First-principles data

* monoclinic hafnium(IV) oxide, hafnium-site nickel, charge +2, spin 1, about C1 symmetry, nucleus: O with 3 Hf at 2.06 to 2.12 Å, 4.67 Å from the atom with the most spin: r2SCAN on HSE06 geometries (remark: a lower, rearranged state exists) e²qQ/h for ¹⁷O -1.02 MHz, Voronoi atomic spin population ρ 0.108 electrons
* theta-Al2O3 in C2/m, interstitial H, charge 0, spin 1/2, about Cs symmetry, nucleus: O with 1 H at 1.52 Å and 3 Al at 1.78 to 1.92 Å, 1.52 Å from the atom with the most spin: r2SCAN on HSE06 geometries (remark: this charge is never the stable one) e²qQ/h for ¹⁷O -0.43 MHz, Voronoi atomic spin population ρ 0.195 electrons
* α-quartz SiO2 in P3221, B on Si's site next to F on O's site, charge -1, spin 1/2, about C1 symmetry, nucleus: O with 2 Si at 1.59 to 1.65 Å, 1.65 Å from the atom with the most spin: r2SCAN on HSE06 geometries (remark: this charge is never the stable one) e²qQ/h for ¹⁷O -4.92 MHz, Voronoi atomic spin population ρ 0.090 electrons
* zircon-type hafnium(IV) silicate, silicon vacancy defect, charge 0, spin 1, about C1 symmetry, nucleus: O with 1 O at 1.21 Å, part of the defect and with the most spin: r2SCAN on HSE06 geometries (remark: a lower, rearranged state exists; the state is in doubt) e²qQ/h for ¹⁷O -8.89 MHz, Voronoi atomic spin population ρ 1.036 electrons